Y5TeSe4 in C2/m / r2SCAN+rVV10 / CIE L*: 75 / color coordinate a*: 4 / CIELAB yellow-blue coordinate b*: 44 / C* (CIELAB color): 44
GaCu2Pt5Y2 in P4/mbm / DFT-r2SCAN / CIE L*: 81 / color coordinate a*: -1 / CIELAB yellow-blue coordinate b*: 4 / C* (CIELAB color): 4
GaMg5Ca6 in Immm / DFT-r2SCAN / CIE L*: 83 / color coordinate a*: -3 / CIELAB yellow-blue coordinate b*: 3 / C* (CIELAB color): 5
AuSb2S2 in P21/m / r2SCAN+rVV10 / CIE L*: 69 / color coordinate a*: 0.00 / CIELAB yellow-blue coordinate b*: -1 / C* (CIELAB color): 1